Simulation summary

missing O atom near the interface of amorphous HfO2 with amorphous Al2O3, 5.0 Å into the a-Al2O3 from interface 1
functional: HSE
remark: one site in one model; a metastable level; includes a wider rearrangement of the stack; a lower state of another sort isn't counted; an unsure charge correction; a lower structure may be missing; this method missed its lab check
defect level (+2/+1) above E_V of a-HfO2: 3.84 eV

N-decorated O vacancy near the interface of amorphous HfO2 on amorphous SiO2 (interface model 2), 1.0 Å into the a-HfO2 from interface 1
functional: HISS
remark: one site in one model; the same calculation in HSE06 missed its lab check
defect level (+2/0) above E_V of a-HfO2: 2.43 eV
defect level (0/-1) above E_V of a-HfO2: 2.71 eV

H interstitial near the Ge(001) interface with HfO2, 0.1 Å into the Ge from interface 2, the lower (001) face of Ge against HfO2, bonded to 1 O at charge +1, bonded to 1 O at charge -1
functional: HSE
remark: one site in one model; one charge is only metastable; includes a wider rearrangement of the stack; the H stays a proton, with its electrons on the stack's own atoms; its depth differs with its charge; this method missed its lab check
defect level (+1/-1) above E_V of a-HfO2: 3.13 eV
separation between the amorphous HfO2 conduction-band edge and the +1/-1 trap level, E_C − E_t: 2.42 eV

O-site N near the a-HfO2/a-InGaZn4O7 interface, at a depth of 5.5 Å in amorphous HfO2 from interface 2, 4-fold coordinated by Hf
functional: HSE
remark: one site in one model; includes a wider rearrangement of the stack; not converged with the cell's size; this method missed its lab check
defect level (+4/-1) above E_V of a-HfO2: 2.23 eV
separation between the amorphous HfO2 conduction-band edge and the +4/-1 trap level, E_C − E_t: 3.33 eV

N on O's site near the interface of amorphous HfO2 on amorphous In3GaZn2O8, 2.6 Å into the amorphous In3GaZn2O8 from interface 1, at a site bonded to 3 In + 1 Zn
functional: HSE
remark: one site in one model; a metastable level; the glass itself may hold the carrier; includes a wider rearrangement of the stack; this method missed its lab check
defect level (+1/0) above E_V of a-HfO2: 2.15 eV
separation between the amorphous HfO2 conduction-band edge and the +1/0 trap level, E_C − E_t: 3.41 eV